* beta-InSe: PBE+D3(BJ) isotropic shear modulus μ (Hill approximation) 13.82 GPa, VRH-averaged elastic modulus E 35.32 GPa, single-crystal elastic constant C11 61.86 GPa, single-crystal elastic constant C12 20.70 GPa, single-crystal elastic constant C13 11.90 GPa
* rhombohedral ordered Mg0.75Hg0.25Se0.25Te0.75 in R3m, no. 160: PET-OMat-S (machine-learned potential) isotropic shear modulus μ (Hill approximation) 12.70 GPa, VRH-averaged elastic modulus E 34.08 GPa, single-crystal elastic constant C11 57.90 GPa, single-crystal elastic constant C12 28.93 GPa, single-crystal elastic constant C13 22.46 GPa, single-crystal elastic constant C33 59.49 GPa
* Pb3ZrTi2O9 in Pmm2: MACE-MPA-0 (machine-learned potential) (remark: doubtful: it relaxed to a cell whose proportions differ from the given one's by over 8%) isotropic shear modulus μ (Hill approximation) 32.69 GPa, VRH-averaged elastic modulus E 84.33 GPa
* PdIr3GeSi3 in Pm: SevenNet-l3i5 (machine-learned potential) isotropic shear modulus μ (Hill approximation) 42.87 GPa, VRH-averaged elastic modulus E 118.3 GPa
* Mn3GaN in Pm-3m: PET-OMat-S (machine-learned potential) isotropic shear modulus μ (Hill approximation) 71.46 GPa, VRH-averaged elastic modulus E 185.4 GPa, single-crystal elastic constant C11 269.9 GPa, single-crystal elastic constant C12 93.56 GPa, single-crystal elastic constant C44 62.07 GPa, ν_H 0.297
* PtNi5Ge2Si4 in Pm: MACE-MPA-0 (machine-learned potential) isotropic shear modulus μ (Hill approximation) 57.77 GPa, VRH-averaged elastic modulus E 155.1 GPa, ν_H 0.342, longitudinal wave velocity of the polycrystalline aggregate 5.425 km s⁻¹, speed of sound (shear waves, polycrystal) 2.659 km s⁻¹, elastic-constant Debye temperature T_D 381.7 K
* orthorhombic calcium zinc oxide (Ca2ZnO3) in Immm, no. 71: rigid-ion Morse (force field) isotropic shear modulus μ (Hill approximation) 65.41 GPa, VRH-averaged elastic modulus E 167.7 GPa
* cubic cesium strontium bromide (CsSrBr3) in Pm-3m, no. 221, on the lattice of CsCaBr3: GGA-PBEsol isotropic shear modulus μ (Hill approximation) 11.98 GPa, VRH-averaged elastic modulus E 32.24 GPa, single-crystal elastic constant C11 82.82 GPa, single-crystal elastic constant C12 10.66 GPa, single-crystal elastic constant C44 4.46 GPa
* hexagonal cesium bromide (CsBr) in P63/mmc, no. 194: r²SCAN isotropic shear modulus μ (Hill approximation) 2.19 GPa, VRH-averaged elastic modulus E 6.06 GPa, total energy with respect to the CsCl structure type 64.15 meV atom⁻¹, ν_H 0.387 [observed: CsBr (CsCl structure, Pm-3m): shear modulus 8.85 GPa (polycrystal, 298 K, Voigt-Reuss-Hill average of single-crystal constants, from single-crystal elastic constants); CsBr (Pm-3m): Young's modulus 22.4 GPa (polycrystal, 293 K, Hill average computed from single-crystal elastic constants); CsBr (cubic, Pm-3m): Poisson's ratio 0.26 (polycrystal, 293 K)]
* tetragonal LuIn2Al intermetallic in P4/mmm, no. 123, on the lattice of LuIn2Ga: GGA-PBEsol isotropic shear modulus μ (Hill approximation) 36.68 GPa, VRH-averaged elastic modulus E 93.58 GPa, single-crystal elastic constant C11 118.6 GPa, single-crystal elastic constant C12 46.20 GPa, single-crystal elastic constant C13 47.02 GPa, single-crystal elastic constant C33 108.8 GPa
* tetragonal ordered Mg0.25Hg0.5Zn0.25Se in I-42m, no. 121: SevenNet-l3i5 (machine-learned potential) isotropic shear modulus μ (Hill approximation) 15.07 GPa, VRH-averaged elastic modulus E 40.65 GPa, maximum zone-centre phonon frequency ω_max of the modelled cell 276.9 cm^-1, relative energy vs. Pmm2 ordering 6.756 meV atom⁻¹, ν_H 0.349, longitudinal wave velocity of the polycrystalline aggregate 3.301 km s⁻¹
* monoclinic Co3Pd intermetallic in C2/m, no. 12: MACE-MPA-0 (machine-learned potential) isotropic shear modulus μ (Hill approximation) 93.05 GPa, VRH-averaged elastic modulus E 238.4 GPa, ν_H 0.281, longitudinal wave velocity of the polycrystalline aggregate 5.633 km s⁻¹, speed of sound (shear waves, polycrystal) 3.109 km s⁻¹, elastic-constant Debye temperature T_D 447.9 K
* monoclinic Ta3Nb3CN5 in Cm, no. 8: MACE-MPA-0 (machine-learned potential) isotropic shear modulus μ (Hill approximation) 168.3 GPa, VRH-averaged elastic modulus E 431.9 GPa, ν_H 0.283, longitudinal wave velocity of the polycrystalline aggregate 6.959 km s⁻¹, speed of sound (shear waves, polycrystal) 3.829 km s⁻¹, elastic-constant Debye temperature T_D 573.2 K
* monoclinic ordered ZnS0.75Te0.25 in Cm, no. 8: Stillinger-Weber (force field) isotropic shear modulus μ (Hill approximation) 33.49 GPa, VRH-averaged elastic modulus E 88.92 GPa
* rhombohedral titanium tantalum oxide (TiTaO4) in R-3m, no. 166: CHGNet 0.3.0 (machine-learned potential) isotropic shear modulus μ (Hill approximation) 80.03 GPa, VRH-averaged elastic modulus E 217.3 GPa, single-crystal elastic constant C11 351.6 GPa, single-crystal elastic constant C12 168.9 GPa, single-crystal elastic constant C13 227.9 GPa, single-crystal elastic constant C33 351.0 GPa
* rhombohedral CoCu intermetallic in R-3m, no. 166: MEAM (force field) isotropic shear modulus μ (Hill approximation) 67.05 GPa, VRH-averaged elastic modulus E 180.7 GPa, ΔE (vs. C2/m phase) -29.16 meV atom⁻¹, ν_H 0.347, longitudinal wave velocity of the polycrystalline aggregate 5.719 km s⁻¹, speed of sound (shear waves, polycrystal) 2.766 km s⁻¹